DFT results

We ran vdW-DF-C09 on CaMgZnGe₂ [F222] and found that its theoretical bandgap energy is 0.00 eV.

We ran evGW0@r²SCAN on CdInGaSiAs₄ [I4̄] and found that its theoretical bandgap energy is 1.18 eV.

When the (010) surface plane of BaPtBi₃ [Pmn2₁] (6.5 Å thick) is calculated with DFT-r2SCAN, the theoretical bandgap energy is 0.00 eV.

We ran DFT (LDA) on Cu₂HgSnSe₂Te₂ [Fmm2] and found that its theoretical bandgap energy is 0.00 eV.

When the (100) surface plane of stannite Cu₂HgGeS₄ [I4̄2m] (5.5 Å thick) is calculated with DFT-HSE06, the theoretical bandgap energy is 1.72 eV. As measured, bulk Cu2HgGeS4 (high-temperature orthorhombic, Pmn21) has a band gap of 1.6 eV.

When the (0001) surface of SnGe [P63/mmc] (14.1 Å film, hydrogen-capped) is calculated with HSEsol, the theoretical bandgap energy is 0.38 eV.

When the (110) surface plane of Cs₂NaCrF₆ [Fm3̄m] (9.2 Å thick) is calculated with PBEsol+DMFT, the theoretical bandgap energy is 2.94 eV.

When RuRh₄Al₅ [P4/mmm] is calculated with DFT-HSE06, the theoretical bandgap energy is 0.00 eV.

When the (001) surface of Al2MoO6 [P42/mnm] (17.1 Å film) is calculated with r²SCAN-L, the theoretical bandgap energy is 1.28 eV.

When the (101̄0) surface plane of MgNi [P6₃/mmc] (12.9 Å thick) is calculated with r²SCAN+rVV10, the theoretical bandgap energy is 0.00 eV.

When the (110) surface of YbPdBi [F-43m] (4.7 Å film) is calculated with DFT-HSE06, the theoretical bandgap energy is 0.00 eV.

When the (11-20) surface of Na2TaVSe4 [P-6m2] (3.5 Å film) is calculated with DFT-HSE06, the theoretical bandgap energy is 0.00 eV.

When the (112̄0) surface plane of SrMgPdAg [R3m] (9.2 Å thick) is calculated with DFT-r2SCAN, the theoretical bandgap energy is 0.00 eV.

We ran DFT-HSE06 on KNaZn₂BiSb [Cm] and found that its theoretical bandgap energy is 0.43 eV.

We ran TASK on AuCu2Zn [Pmm2] and found that its theoretical bandgap energy is 0.00 eV.

We ran DFT-HSE06 on the (010) surface of Sr2Bi2O2Te3 [C2/m] (4.2 Å film) and found that its theoretical bandgap energy is 2.29 eV.

When Sc₅Au₄In [P4/mmm] is calculated with DFT-PBEsol, the theoretical bandgap energy is 0.00 eV.

We ran DFT-HSE06 on the (100) surface of Zr3NbBi [C2/m] (10.9 Å film) and found that its theoretical bandgap energy is 0.00 eV.

When CaGaBSnO₆ [R3] is calculated with HISS, the theoretical bandgap energy is 5.86 eV.

When a two-dimensional crystal of ordered PtSe₁.₅Te₀.₅ [Pm] (2L) is calculated with HSE12s, the theoretical bandgap energy is 0.44 eV.

When the (101̄0) surface plane of Fe₃Al₂Ge [P6₃/mmc] (12.6 Å thick) is calculated with HSEsol, the theoretical bandgap energy is 0.00 eV.

When a film with its surfaces parallel to the (001) planes of Ca₄PtAu (thickness ≈ 11 Å, indices referred to the ordered cell) is calculated with DFT-HSE06, the theoretical bandgap energy is 0.00 eV.

We ran HISS+SOC on the (100) surface plane of CaGa₂SiN₄ [I4̄2m] (12.3 Å thick) and found that its theoretical bandgap energy is 2.06 eV.

When RbF2 [I4/mmm] is calculated with r²SCAN+SOC, the theoretical bandgap energy is 0.00 eV.

When the (110) surface plane of MoRu₃Al₂ [P4/mmm] (8.4 Å thick) is calculated with vdW-DF3-opt2, the theoretical bandgap energy is 0.00 eV.

When AlGaSi₂O₆ [P31m] is calculated with DFT-HSE06, the theoretical bandgap energy is 5.62 eV.

We ran r²SCAN+SOC on the (112̄0) surface plane of ScZrP₂ [R3̄m] (7.4 Å thick) and found that its theoretical bandgap energy is 0.00 eV.

We ran DFT-r2SCAN on CuGa₃Ge [P3₁21] and found that its theoretical bandgap energy is 0.00 eV.

When Ta₅Pd [P4/mmm] is calculated with r²SCAN+SOC, the theoretical bandgap energy is 0.00 eV.

When the (001) surface of W3Cr2 [P4/mmm] (7.6 Å film) is calculated with DFT-r2SCAN, the theoretical bandgap energy is 0.00 eV.

When the (101) surface plane of YScAs [P4/nmm] (14.4 Å thick) is calculated with DFT (LDA), the theoretical bandgap energy is 0.00 eV.

When CrAsTe [P213] is calculated with DFT-r2SCAN, the theoretical bandgap energy is 0.84 eV.